When an O atom (bonded to 1 In, 1 Ga and 1 Zn; 2.90 Å from the defect) at interstitial H (charge -1; as H on metal; nearest metals Ga at 1.7 Å, Zn at 1.9 Å, Ga at 2.5 Å, Ga at 2.6 Å and Ga at 3.2 Å) in amorphous In-Ga-Zn oxide (In:Ga:Zn = 1:4:1) is calculated with HSE06 on r²SCAN geometries (remark: such values missed their lab check; a learned potential made the glass; usually not the lowest form at this charge), the quadrupole coupling C_Q of ¹⁷O is 4.44 MHz.
When an O atom (neighbours In at 2.08 Å (which has 5 O), In at 2.12 Å (5 O), In at 2.18 Å (5 O), In at 2.61 Å (6 O); 2.58 Å from the defect) at interstitial H (charge -1; as H on metal; nearest metals In at 1.9 Å, In at 1.9 Å, Ga at 2.3 Å, In at 3.2 Å and Ga at 3.3 Å) in amorphous In-Ga oxide (In:Ga = 2:1) is calculated with DFT (r2SCAN) (remark: such values missed their lab check; a learned potential made the glass; usually not the lowest form at this charge), the quadrupole coupling C_Q of ¹⁷O is 3.68 MHz and the field-gradient asymmetry η is 0.66.
When an O atom (bonded to 3 Ga and 1 Zn at 1.94 to 2.04 Å) in amorphous Ga-Zn oxide (Ga:Zn = 5:1) (defect-free, quenched sample 8) is calculated with DFT (r2SCAN) (remark: such values missed their lab check; a learned potential made the glass), the quadrupole coupling C_Q of ¹⁷O is 1.63 MHz and the field-gradient asymmetry η is 0.44.
When an O atom (bonded to 3 In; 3.76 Å from the defect) at interstitial H (charge +1; as a hydroxyl; nearest metals In at 2.6 Å, In at 2.8 Å, In at 2.9 Å, In at 2.9 Å and In at 3.1 Å) in amorphous In-Zn oxide (In:Zn = 5:1) is calculated with DFT (r2SCAN) (remark: such values missed their lab check; a learned potential made the glass), the quadrupole coupling C_Q of ¹⁷O is 4.75 MHz and the field-gradient asymmetry η is 0.41.
We ran HSE06 on r²SCAN geometries on an O atom (bonded to 1 In and 3 Zn; to 1 In and 4 Zn without the defect; 3.60 Å from the defect) at interstitial H (charge -1; as a hydroxyl; nearest metals Zn at 2.4 Å, Zn at 2.5 Å, Zn at 2.5 Å, Zn at 2.5 Å and In at 3.1 Å) in amorphous In-Zn oxide (In:Zn = 1:2) (remark: such values missed their lab check; a learned potential made the glass; it may ionize in a larger cell; metals trap two of the electrons, and in HSE06 such forms are almost never as stable as charge +1; includes a lasting rearrangement of the glass) and found that its quadrupole coupling C_Q of ¹⁷O is -2.28 MHz.
We ran DFT (r2SCAN) on an O atom (bonded to 4 Zn; 3.94 Å from the defect) at an O vacancy holding two H (charge 0; as two H on metals; the missing O was bonded to 2 In and 2 Zn; nearest metals Zn at 1.9 Å, In at 2.2 Å, In at 2.5 Å, Zn at 2.7 Å and Zn at 3.6 Å) in amorphous In-Zn oxide (In:Zn = 1:5) (remark: such values missed their lab check; a learned potential made the glass) and found that its quadrupole coupling C_Q of ¹⁷O is -2.46 MHz and its field-gradient asymmetry η is 0.81.
We ran HSE06 on r²SCAN geometries on an O atom (bonded to 2 Ga and 1 Zn; 2.74 Å from the defect) at interstitial H (charge -1; as H on metal; nearest metals Zn at 1.6 Å, Zn at 1.7 Å, Ga at 2.8 Å, Ga at 3.3 Å and Zn at 3.4 Å) in amorphous gallium zinc oxide with an atomic Ga:Zn ratio of 1:1 (remark: such values missed their lab check; a learned potential made the glass; usually not the lowest form at this charge; includes a lasting rearrangement of the glass) and found that its quadrupole coupling C_Q of ¹⁷O is 3.81 MHz.
We ran DFT (r2SCAN) on an O atom (bonded to 2 In and 2 Ga at 1.91 to 2.23 Å) in amorphous In-Ga oxide (In:Ga = 1:5) (defect-free, quenched sample 3) (remark: such values missed their lab check; a learned potential made the glass) and found that its quadrupole coupling C_Q of ¹⁷O is -3.03 MHz and its field-gradient asymmetry η is 0.82.
We ran DFT (r2SCAN) on an O atom (bonded to 2 In and 2 Zn; to 2 In and 1 Zn without the defect; 3.06 Å from the defect) at an O vacancy holding one H (charge +1; as H on metal; the missing O was bonded to 1 In, 1 Ga and 1 Zn; nearest metals Ga at 1.7 Å, In at 2.3 Å, Zn at 2.4 Å, In at 3.3 Å and Zn at 3.3 Å) in amorphous In-Ga-Zn-O (In:Ga:Zn = 2:1:2) (remark: such values missed their lab check; a learned potential made the glass) and found that its quadrupole coupling C_Q of ¹⁷O is -2.12 MHz and its field-gradient asymmetry η is 0.77.
We ran HSE06 on r²SCAN geometries on an O atom (bonded to 2 In and 1 Ga; 2.82 Å from the defect) at an O vacancy holding one H (charge +1; as H on metal; the missing O was bonded to 2 In and 2 Ga; nearest metals Ga at 1.8 Å, Ga at 2.1 Å, In at 2.5 Å, In at 2.6 Å and In at 3.6 Å) in amorphous In-Ga-Zn oxide (In:Ga:Zn = 3:2:1) (remark: such values missed their lab check; a learned potential made the glass) and found that its quadrupole coupling C_Q of ¹⁷O is 6.36 MHz.
When an O atom (bonded to 3 In and 1 Zn; 3.64 Å from the defect) at an O vacancy (charge +2; the missing O was bonded to 2 Ga and 1 Zn; nearest metals Zn at 2.1 Å, Ga at 2.4 Å, Zn at 2.9 Å, Ga at 2.9 Å and In at 3.1 Å) in InGaZnO4 in the amorphous state is calculated with HSE06 on r²SCAN geometries (remark: such values missed their lab check; a learned potential made the glass), the quadrupole coupling C_Q of ¹⁷O is -3.36 MHz.
When an O atom (bonded to 2 Ga and 1 Zn at 1.83 to 1.95 Å) in amorphous In-Ga-Zn oxide (In:Ga:Zn = 1:1:4) (defect-free, quenched sample 5) is calculated with DFT (r2SCAN) (remark: such values missed their lab check; a learned potential made the glass; the sign means little, as η is near 1), the quadrupole coupling C_Q of ¹⁷O is -3.75 MHz and the field-gradient asymmetry η is 1.
When an O atom (bonded to 3 Ga; 3.60 Å from the defect) at an O vacancy holding one H (charge -1; as H on metal; the missing O was bonded to 3 Ga; nearest metals Ga at 2.0 Å, Ga at 2.0 Å, Ga at 2.6 Å, Ga at 2.7 Å and Ga at 3.0 Å) in amorphous Ga2O3 is calculated with LAK on r²SCAN geometries (remark: such values missed their lab check; a learned potential made the glass; metals trap two of the electrons), the quadrupole coupling C_Q of ¹⁷O is 4.23 MHz.
We ran LAK on r²SCAN geometries on an O atom (bonded to 1 In and 2 Ga; 2.93 Å from the defect) at interstitial H (charge -1; as H on metal; nearest metals Ga at 1.5 Å, Ga at 2.4 Å, Ga at 2.8 Å, Ga at 3.1 Å and Ga at 3.3 Å) in amorphous In-Ga-Zn-O (In:Ga:Zn = 2:3:1) (remark: such values missed their lab check; a learned potential made the glass; usually not the lowest form at this charge; includes a lasting rearrangement of the glass) and found that its quadrupole coupling C_Q of ¹⁷O is 3.95 MHz.
When an O atom (bonded to 2 Ga and 1 Zn; 3.19 Å from the defect) at an O vacancy holding one H (charge +1; as H on metal; the missing O was bonded to 2 Ga and 1 Zn; nearest metals Ga at 1.9 Å, Zn at 2.0 Å, Ga at 2.5 Å, Ga at 2.5 Å and Zn at 3.5 Å) in amorphous gallium zinc oxide with an atomic Ga:Zn ratio of 2:1 is calculated with LAK on r²SCAN geometries (remark: such values missed their lab check; a learned potential made the glass; includes a lasting rearrangement of the glass), the quadrupole coupling C_Q of ¹⁷O is 3.95 MHz.
When an O atom (neighbours Ga at 1.87 Å (which has 4 O), In at 2.10 Å (5 O), In at 2.21 Å (6 O); 2.52 Å from the defect) at an O vacancy with one H 2.8 Å away (charge -1; as H on metal; the missing O was bonded to 2 In, 1 Ga and 1 Zn; the metals nearest to the vacant site are In at 1.5 Å, In at 2.1 Å, Zn at 2.2 Å, Ga at 2.2 Å and Ga at 3.4 Å) in amorphous In-Ga-Zn oxide (In:Ga:Zn = 3:1:2) is calculated with DFT (r2SCAN) (remark: such values missed their lab check; a learned potential made the glass; metals trap two of the electrons, and in HSE06 such forms are almost never as stable as charge +1), the quadrupole coupling C_Q of ¹⁷O is 4.80 MHz and the field-gradient asymmetry η is 0.50.